Simulation summary

WGe2 (tungsten digermanide) in I4/mmm, (100)-oriented surface, 6.7 Å thick layer by optB86b-vdW -> density of states within about 0.2 eV of the Fermi energy 0.761 states/eV per atom
Fe4Co, (100) film, about 11 Å thick ({211} on the underlying cubic axes), with Mn for the outermost Fe by DFT (PBE) -> density of states within about 0.2 eV of the Fermi energy 0.979 states/eV per atom, spin polarization near the Fermi level 8.66 %, maximum local spin moment 3.292 μB
PdAu in P-6m2, (11-20)-oriented surface, 4.2 Å thick layer by DFT (PBE) -> density of states within about 0.2 eV of the Fermi energy 1.168 states/eV per atom
rock-salt HfN in Fm-3m by PW91 -> density of states within about 0.2 eV of the Fermi energy 0.310 states/eV per atom, Fermi velocity averaged over the Fermi surface 10.70 10⁵ m/s
FeB-type titanium monosilicide in Pnma, (001)-oriented surface, 5.0 Å thick layer by DFT (PBEsol) -> density of states within about 0.2 eV of the Fermi energy 1.222 states/eV per atom
Hf2TaS5Se in Cm, sheet, number of layers: 1 by r2SCAN meta-GGA -> density of states within about 0.2 eV of the Fermi energy 0.287 states/eV per atom
TaN (tantalum nitride) in P6_3/mmc, (10-10)-oriented surface, 7.5 Å thick layer by DFT (PBE) -> density of states within about 0.2 eV of the Fermi energy 0.447 states/eV per atom
fcc cobalt, (111)-oriented surface, 10.2 Å thick layer by DFT (PBE) -> density of states within about 0.2 eV of the Fermi energy 1.124 states/eV per atom, spin polarization near the Fermi level -72.46 %, maximum local spin moment 1.786 μB